DFT results

At the PBEsol level, the (20-1) surface of Nd2CoGe2 in C2/m (no spin) shows a surface energy of 0.85 J/m².

At the r2SCAN level, the Hf2CuAs (10-1) surface in #11 shows a surface energy of 1.44 J/m².